Computed values

crystal, space group, case, functional, remark, result
Na2 O2 Pd1, Immm, Pd_{i}, r2SCAN with HSE06 band edges, further charges may be stable, unpaired electron count at charge +1 1; unpaired electron count at charge 0 0.00
Mg2PN3, Cmc21, Cu on Mg's site, r2SCAN with HSE06 band edges, -, unpaired electron count at charge +1 0.00; unpaired electron count at charge 0 1; unpaired electron count at charge -1 0.00